Computed values

Calculations on NbHf₄ in P3̄m1, #164 (at 2 GPa) with PET-OMat-S (machine-learned potential) yield a volume of 21.4 Å³/atom.
With PET-OMat-S (machine-learned potential), we obtain for Cr₂O₃ (chromium(III) oxide) in R3̄c, #167 (+0.5% biaxial strain in the (0001) plane) an energy relative to the unstrained cell of 0.571 meV/atom and a mean in-plane stress, positive in tension of 1.772 GPa.
With MACE-MPA-0 (machine-learned potential), we obtain for Mg2SSe in R-3m a bulk modulus of 69 GPa.
With PBE, we obtain for TiTaSi4 in Amm2 a density of states within about 0.2 eV of the Fermi level of 0.427 states/eV per atom.
With r2SCAN, we obtain for Ga₃Te₂S in P3̄m1, #164 (P3m1 order with 17% unlike pairs) a volume of 22.8 Å³/atom.
With PET-OMat-S (machine-learned potential), we obtain for AlIrPt in P3m1, #156 a bulk modulus of 214 GPa.
With PBEsol, we obtain for Au₃P (gold(I) phosphide) in P3̄m1, #164 a volume of 17.7 Å³/atom.
With LAK, we obtain for PbSi₃C₂Ge₂ in Pm, #6 (+2% uniaxial strain along [001]) a density of states within about 0.4 eV of the Fermi level of 0.173 states/eV per atom.
Calculations on HgCdSTe in P3m1, #156 with PBE yield a bulk modulus of 40 GPa.
Calculations on Ga₃InSe₄ in P3m1, #156 (+1.2% uniaxial strain along [11-20]) with PBE+D3(BJ) yield a calculated smallest direct gap of 0.461 eV.
Calculations on Ni₁₄MgSr₃ in R3m, #160 with PBE yield a volume of 14.6 Å³/atom.
Calculations on Co₈NbAl₂Ti in P3m1, #156 with r2SCAN (remark: doubtful: it includes the strain energy of another functional's geometry) yield an energy of formation of -0.21 eV/atom.
Calculations on K2NiF4-type ZrSr₂O₄ (+0.8% biaxial strain in the (001) plane) with revTPSS yield a hole mass (harmonic mean over directions) of 1.484 m_e, an energy relative to the unstrained cell of 1.380 meV/atom and a mean in-plane stress, positive in tension of 1.961 GPa.
With PBE, we obtain for AlGa₂As₃ in P6₃mc, #186 an energy relative to the P3m1 order with 17% unlike pairs of 0.825 meV/atom.
Calculations on NbGaC₂ in P6₃mc, #186 with PBEsol yield a calculated smallest direct gap of 0.879 eV.
Calculations on LiScO₂ (lithium scandate) in P6̄m2, #187 with rigid-ion Morse (force field) yield a bulk modulus of 163 GPa.